According to rigid-ion Morse (force field), Mg3 O5 Sr1 Zn1 (Cm) (remark: doubtful: the cell and its end members may not have kept one structure) has a ΔH$_{mix}$ relative to SrMg$_4$O$_5$ (C2/m) and SrZn$_4$O$_5$ (C2/m) of -3.868 meV/atom.

According to rigid-ion Morse (force field), SrMg2Zn2O5 (C2/m) (remark: doubtful: the cell and its end members may not have kept one structure) has a ΔH$_{mix}$ relative to SrMg$_4$O$_5$ (C2/m) and SrZn$_4$O$_5$ (C2/m) of -9.338 meV/atom.